DFT results

| Formula | Space group | Case | Method | Remark | Result |
|---|---|---|---|---|---|
| zinc-blende germanium carbide | F-43m | substitutional phosphorus on the carbon site, 6.25% P doping | r²SCAN | - | a-axis length 4.624 Å; ⟨d_NN⟩ (dopant site, 4-fold coordination) 2.267 Å; relative change in volume per atom 3.535 % |
| 2H-lanthanum dibromide | P6_3/mmc | 2D sheet, 2-layer | PBE+D3(BJ) | - | work function φ 4.1 eV |
| monoclinic LaYNb2O8 | P2 | - | PBE | - | volume per atom 13 Å³ per atom |
| tetragonal HfAgGa2 | P4/mmm | neutral hafnium on the gallium site, 32-atom simulation cell | PBE | - | mean outward NN displacement Δr around the defect 0.027 Å; maximum displacement of a host atom from its unrelaxed position 0.123 Å |
| rhombohedral ordered ZnS0.5Te0.5(11-20) slab | R3m | film 4.0 angstroms in thickness | PET-MAD-S 1.6 (machine-learned potential) | - | γ_surf 0.3 J/m^2 |
| monoclinic La2TaNbO8 | P2 | neutral tantalum self-interstitial, 24-atom simulation cell | PBEsol | - | net spin magnetisation per cell 0.944 μB; max. atomic spin moment m_s 0.179 μB |
| trigonal ZrSeTe | P3m1 | 2D sheet, 2-layer | r2SCAN+rVV10 | - | cleavage energy 0.3 J/m^2 |
| pyrite-type SnO2 | Pa-3 | (001) surface, 7.7 Å film | PBEsol | - | average nearest-neighbour interatomic distance 2.018 Å; slab thickness between the outermost nuclei 6.841 Å; shortest interatomic distance d_min 1.976 Å |
| monoclinic Mg2Zn | C2/m | - | LDA | - | mean density of states in a window of roughly ±0.2 eV centred on E_F 0.348 states/eV per atom |
| boron nitride | - | substitutional germanium on the boron site in a sheet, on 1 of 16 sublattice sites | HSE06@PBE | - | calculated maximum gap around the Fermi energy 2.966 eV; calculated occupied-unoccupied gap 1.940 eV; net spin magnetisation per cell 1 μB; max. atomic spin moment m_s 0.179 μB |
| tetragonal La2RuFeSi2 | P-4m2 | neutral lanthanum vacancy, 24-atom simulation cell | PBE | - | mean outward NN displacement Δr around the defect -0.017 Å; maximum displacement of a host atom from its unrelaxed position 0.057 Å |
| GaAl5 | C2/m | - | PBEsol | - | shortest interatomic distance d_min 2.792 Å |
| monoclinic GeCSi3 | Cm | - | PBEsol | - | E_form 0.2 eV per atom |
| α-zirconium(11-20) slab | P6_3/mmc | film 9.6 angstroms in thickness | BLYP | - | mean density of states in a window of roughly ±0.4 eV centred on E_F 1.494 states/eV per atom |
| bcc iron(111) slab | - | film 9.0 angstroms in thickness | PBE | - | average nearest-neighbour interatomic distance 2.406 Å; slab thickness between the outermost nuclei 8.048 Å; shortest interatomic distance d_min 2.372 Å |
| hexagonal MoSeTe | P-6m2 | neutral selenium on the molybdenum site (next to 6 Se), 24-atom simulation cell | HSE06 | doubtful | net spin magnetisation per cell 0.003 μB |